Calculated properties

Formula & Space group & Theory & Remark & Energy of mixing ΔE_mix (reference states: Mg4CdO5 and Ca4CdO5, both in space group Immm) [meV/atom] \\
\hline
Ca3MgCdO5 & Imm2 & PBE & doubtful: it includes the strain energy of another functional's geometry & 38.62 \\